With r2SCAN, we obtain for La3Ir2Ge4 (space group C2/m, monoclinic) an electronic density of states N(E_F) with SO coupling of 0.41 per eV per atom.

With r2SCAN, we obtain for Sr2CaPt7Si2 (space group R-3m, rhombohedral) an electronic density of states N(E_F) with SO coupling of 0.35 per eV per atom.

Calculations on ZrTi2Sn (space group Cmcm, orthorhombic) with r2SCAN yield an electronic density of states N(E_F) with SO coupling of 0.52 per eV per atom.

With r2SCAN, we obtain for Ta5Mn4Co (space group P4/mmm, tetragonal) an electronic density of states N(E_F) with SO coupling of 0.25 per eV per atom and a cohesive energy with SOC of 5.66 eV atom⁻¹.